Computed values

According to DFT-r2SCAN, ordered Ba0.5Sr0.5BiBS4 (Cm) (remark: doubtful) has an electron effective mass of 0.57 mₑ.
At the GAM level, BGa5N6 (P3m1) shows an electron effective mass of 0.22 mₑ.